| crystal | space group | system | theory | energy relative to the Imm2 ordering with 33% unlike pairs [meV per atom] |
|---|---|---|---|---|
| NbTaP2 | No. 44 | Imm2-type order, 17% pairs of dissimilar atoms | PET-OMat-S+D3(BJ) (machine-learned potential) | -0.064 |